DFT results

ωB97M-V//ωB97X-D3(BJ) predicts that the gas-phase unimolecular decomposition of the HfCl4 cation to HfCl3 + Cl⁺ (remark: not checked against measurements) has a D(0 K) of 6.80 eV.